AgMn(PO4)2 (space group No. 14) / r2SCAN+U / density 4.22 g/cm³ / energy above competing phases 14 meV/atom
rutile SnO2 (space group P42/mnm) / r2SCANh / energy of formation -1.86 eV per atom [experiment: formation enthalpy -138.8 kcal/mol (rutile)]
Ti2TaSn (space group Cmcm) / r2SCAN, from the optical spectrum / plasma energy of the free electrons 3.05 eV
Y2TiN3 (space group No. 164) / r2SCAN / calculated band gap 0.00 eV
NaScRh2 (space group No. 225), spin-orbit: if heavy / r2SCAN / logarithmic mean energy of the phonons that couple in r2SCAN, with any correction for spin-orbit coupling 13.8 meV / product of λ and the phonons' mean square energy 50.6 meV²
low-pressure magnesium boronitride / r2SCANh / calculated band gap 2.51 eV
In3AlN4 (space group Cm) / r2SCAN / hydrostatic piezoelectric coefficient 0.4 pC/N / largest piezoelectric shear coefficient 9.6 pC/N / largest coupling of a shear thickness vibration 6.4 %
Ba(BF4)F (space group No. 31) / an optimally tuned hybrid (PBE-based) / tuned share of exact exchange at short range 42.1 % / spread of the Wannier function that it's tuned on 0.97 Å²
CuAs (space group No. 194) / r2SCAN / spread of the superconducting gap over the Fermi surface in r2SCAN, with any correction for spin-orbit coupling 38 % / London penetration depth without defects in r2SCAN, with any correction for spin-orbit coupling 35 nm / coherence length without defects in r2SCAN, with any correction for spin-orbit coupling 130 nm / product of λ and the phonons' mean square energy in r2SCAN, with any correction for spin-orbit coupling 147 meV² / logarithmic mean energy of the phonons that couple in r2SCAN, with any correction for spin-orbit coupling 10.9 meV
CuAu-ordered GaAlAs2 / r2SCAN+rVV10 / lattice thermal conductivity in its best direction at 300 K by the Boltzmann equation in r2SCAN 46.81 W/(m K)
Y2SbTe (space group R-3m) / r2SCAN, for the best-conducting or the mean polarisation / energy of the lowest plasmon for the best-conducting or the mean polarisation 1.36 eV
Hf3BN2 (space group No. 63) / isotropic Eliashberg theory in r2SCAN / superconducting temperature by isotropic Eliashberg theory 2.4 K